First-principles data

At the r2SCAN level, Ga4Al2As3P3 [P3m1] (remark: doubtful) shows an electron effective mass of 0.20 mₑ.
According to PBEsol, CsLiMnTe2 [I-4m2] (remark: not the ground state) has an electron effective mass of 1.23 mₑ.
At the PBEsol+D3 level, Na2SbO3F [I4mm] shows an electron effective mass of 0.36 mₑ.
According to LDA, GaSc4N5 [I-4] has an electron effective mass of 1.85 mₑ.
According to r2SCAN, Ca2C4N4SeS3 [P1] (remark: doubtful) has an electron effective mass of 1.40 mₑ.
At the PBEsol level, BaTa2Se6 [P-31m] shows an electron effective mass of 0.52 mₑ.
At the r2SCAN level, Cs3AgO [P63/mmc] (remark: doubtful) shows an electron effective mass of 0.65 mₑ.
At the PBEsol level, Ti4Pt4Pb3Si [Amm2] (remark: doubtful) shows an electron effective mass of 1.17 mₑ.
According to N12, Sr2Sb2O5 [C2/m] (remark: doubtful) has an electron effective mass of 1.53 mₑ.
At the LDA level, Zn5STe4 [I-4] shows an electron effective mass of 0.10 mₑ.
At the r²SCAN+rVV10+SOC level, MgPb4SSe4 [R3m] shows an electron effective mass of 0.53 mₑ.
According to rVV10, NaSnGaF6 [P3] (remark: doubtful) has an electron effective mass of 0.79 mₑ.
According to PBEsol, K2AlTlI6 [R3] has an electron effective mass of 0.49 mₑ.
At the LDA level, Ga2AlAsSe3 [Cm] shows an electron effective mass of 0.10 mₑ.
According to PBEsol, Cs4Mg2Cd2AsP3 [Fmm2] has an electron effective mass of 0.24 mₑ.
At the r2SCAN level, Ba2SrHf3O9 [P-3m1] shows an electron effective mass of 0.47 mₑ.